Computed values

| Formula | Symmetry | Case | Method | Result |
|---|---|---|---|---|
| Ni3Te2Se4 | C2/m | (201) surface, ending in half a plane of Se over Te and, on the other side, ending in half a plane of Se over Se | r²SCAN | mean surface energy γ 0.38 J m⁻²; isotropic part of the mean tensile surface stress 1.6 N/m |
| BaPtSb(101̄1) surface | P6̄m2 | Pt termination above Ba and, on the other side, Sb termination above Ba | r2SCAN+rVV10 | mean surface energy γ 0.80 J m⁻²; isotropic part of the mean tensile surface stress 0.3 N/m |
| A15 Nb₃Pt(110) surface | Pm3̄n | Nb termination above Pt and, on the other side, Nb termination above Nb and Pt | r²SCAN | mean surface energy γ 2.76 J m⁻²; isotropic part of the mean tensile surface stress 1.7 N/m |
| Ni8Ge | I4/mmm | (100) surface, ending in Ni2Ge over 3 Ni and, on the other side, ending in 3 Ni over 3 Ni | r²SCAN | mean surface energy γ 2.23 J m⁻²; isotropic part of the mean tensile surface stress 1.8 N/m |
| LaTa₃O₉(001) surface | C2/m | La₂O₃ termination above 6 O and, on the other side, 6 O termination above 3 Ta | r²SCAN | mean surface energy γ 1.26 J m⁻²; occupied surface-state level above the bulk VBM 1.68 eV; empty surface state depth below EC 0.28 eV; isotropic part of the mean tensile surface stress 3.3 N/m |
| Sr₂NbMoO₆(100) surface | C2/m | Sr₂O₂ termination above 2 O and, on the other side, 2 O termination above NbMo | r2SCAN+U | mean surface energy γ 1.31 J m⁻²; isotropic part of the mean tensile surface stress 1.5 N/m |
| Sr3Cu2Sc2O5S2 | I4/mmm | (103) surface, ending in Sr over CuO (out of CuScO2) and S and, on the other side, ending in ScO (out of CuScO2) over O | r²SCAN | mean surface energy γ 0.88 J m⁻²; occupied surface-state level above the bulk VBM 0.37 eV; empty surface state depth below EC 0.50 eV; isotropic part of the mean tensile surface stress 1.5 N/m |
| Laves phase Mg₂Cu₃Si(101̄1) surface | - | a half layer of MgCu termination above Si and, on the other side, a half layer of MgCu termination above Mg | r²SCAN | mean surface energy γ 1.51 J m⁻²; isotropic part of the mean tensile surface stress 1.2 N/m |
| Ba4Zr3TiO12 | P4/mmm | (101) surface, ending in half a plane of BaO over ZrO2 and BaO and, on the other side, ending in half a plane of BaO over ZrO2, BaO and TiO2 | r²SCAN | mean surface energy γ 1.19 J m⁻²; isotropic part of the mean tensile surface stress 0.7 N/m |
| ordered Ba₀.₅Sr₀.₅Se₀.₅S₀.₅(101̄1) surface | R3m | a half layer of Ba termination above S and, on the other side, a half layer of Ba termination above Se | r2SCAN+rVV10 | mean surface energy γ 0.81 J m⁻²; occupied surface-state level above the bulk VBM 0.15 eV; isotropic part of the mean tensile surface stress 0.2 N/m |
| Li₂MgIr(110) surface | P4̄3m | Li termination above Li₂Mg₂Ir₂ and, on the other side, Li₄Mg₂Ir₂ termination above Li | r²SCAN | mean surface energy γ 1.10 J m⁻²; isotropic part of the mean tensile surface stress 0.4 N/m |
| L12 MgAg₃(110) surface | Pm3̄m | MgAg termination above 2 Ag and, on the other side, 2 Ag termination above MgAg | r²SCAN | mean surface energy γ 1.07 J m⁻²; isotropic part of the mean tensile surface stress 0.5 N/m |